r²SCAN+U and HSE06 run on lithium iron(III) diphosphate (P2_1) finished: total (electronic + ionic) dielectric constant = 7.6
r2SCAN meta-GGA run on double perovskite strontium yttrium niobate finished: implicit (volume expansion) part of the temperature derivative of the energy gap at 300 K = -0.05 meV/K, band gap shift due to zero-point lattice expansion = -14 meV, thermal expansion contribution to the band gap renormalization at 300 K (including zero-point expansion) = -22 meV
r²SCAN+U run on NiGeO3 (R-3), temperature: 300 K finished: κ_lat (a axis) = 19 W/mK, lattice thermal conductivity along the b axis = 19 W/mK, lattice thermal conductivity along [001] = 17 W/mK
HSE06+SOC run on kesterite Ag2ZnSnTe4, holes finished: maximum PF/τ at 300 K = 5.1 ×10¹⁰ W/(m K² s), maximum PF/τ at 600 K = 16 ×10¹⁰ W/(m K² s), maximum PF/τ at 900 K = 30 ×10¹⁰ W/(m K² s)
r2SCAN meta-GGA run on Li6MoN4 (P42/nmc) finished: 298 K rms displacement ⟨u_c²⟩^(1/2) of lithium atoms = 0.100 angstrom, u_rms of Li perpendicular to c at 298 K = 0.099 angstrom, 298 K rms displacement ⟨u_c²⟩^(1/2) of molybdenum atoms = 0.057 angstrom, u_rms of Mo perpendicular to c at 298 K = 0.055 angstrom, 298 K rms displacement ⟨u_c²⟩^(1/2) of nitrogen atoms = 0.076 angstrom, u_rms of N perpendicular to c at 298 K = 0.074 angstrom
r²SCAN+SOC run on Y2SnSe4 (C2/m) (remark: The undoped crystal's own electrons and holes change the coefficient by 10 μV/K or more up to 10¹⁸ per cm³ at 900 K, and the second set's often at heavier doping and lower temperature too. Those values hang on the gap, and on giving electrons and holes the same relaxation time. r2SCAN usually makes a gap too narrow. HSE06 gives these bands a gap of 1.20 eV) finished: intrinsic σ/τ along the most conductive axis at 600 K = 0.0013 ×10¹⁸ per Ω m s, intrinsic σ/τ along the most conductive axis at 900 K = 0.046 ×10¹⁸ per Ω m s, σ/τ (no doping, second principal direction, T = 600 K) = 0.00091 ×10¹⁸ per Ω m s, σ/τ (no doping, second principal direction, T = 900 K) = 0.033 ×10¹⁸ per Ω m s, σ/τ (no doping, third principal direction, T = 600 K) = 0.00071 ×10¹⁸ per Ω m s, σ/τ (no doping, third principal direction, T = 900 K) = 0.024 ×10¹⁸ per Ω m s
r²SCAN+SOC run on β-BaZn2P2, mobile electrons (remark: The undoped crystal's own electrons and holes change the coefficient by 10 μV/K or more up to 10¹⁸ per cm³ at 300 K, up to 10¹⁹ at 600 K and up to 10¹⁹ at 900 K, and the second set's often at heavier doping and lower temperature too. Those values hang on the gap, and on giving electrons and holes the same relaxation time. r2SCAN usually makes a gap too narrow. HSE06 gives these bands a gap of 0.53 eV) finished: Seebeck coefficient α for a doping density of 1e+18/cm³ at 900 K = -56 μV/K, Seebeck coefficient α for a doping density of 1e+19/cm³ at 900 K = -97 μV/K, Seebeck coefficient α for a doping density of 1e+20/cm³ at 900 K = -131 μV/K
HSE06 hybrid DFT run on LiDyGe (P-62m), electrons finished: maximum PF/τ at 300 K = 3.4 ×10¹⁰ W/(m K² s), maximum PF/τ at 600 K = 9.7 ×10¹⁰ W/(m K² s), maximum PF/τ at 900 K = 14 ×10¹⁰ W/(m K² s)